NbSi2 (P6222), interstitial C by RPBE (remark: not checked against measurements) → formation energy relative to that of C's most stable site (extreme Si-rich limit, where a native defect costs no energy) 0.78 eV
RhSi (Pnma, #62), rearranged defect that started as C on the Rh site by RPBE (remark: not checked against measurements; a host atom left its site as it relaxed) → formation energy relative to that of C's most stable site (extreme Rh-rich limit, where a native defect costs no energy) 3.26 eV, formation energy relative to that of C's most stable site (extreme Si-rich limit, where a native defect costs no energy) 0.00 eV, formation energy relative to that of C's most stable site (chemical potentials midway between their two extremes) 0.46 eV
Ti5Si3 (P63/mcm), interstitial C next to a vacancy of Ti, vacancy on the 4d Ti site by PBEsol (remark: not checked against measurements; a lower pair with a displaced host atom isn't counted; only metastable, as the same atoms are lower as a pair) → formation energy relative to that of C's most stable site (extreme Ti-rich limit, where a native defect costs no energy) 6.74 eV, formation energy relative to that of C's most stable site (extreme Si-rich limit, where a native defect costs no energy) 5.32 eV, formation energy relative to that of C's most stable site (chemical potentials midway between their two extremes) 6.03 eV
Al8Mo3 (C2/m, #12), vacancy–carbon complex (V_Al–C_i), Al vacancy at the 4i site, nearest neighbor Al at 2.65 Å, β = 101° by r²SCAN (remark: not checked against measurements) → formation energy relative to that of C's most stable site (extreme Al-rich limit, where a native defect costs no energy) 2.29 eV, formation energy relative to that of C's most stable site (extreme Mo-rich limit, where a native defect costs no energy) 1.25 eV, formation energy relative to that of C's most stable site (chemical potentials midway between their two extremes) 1.77 eV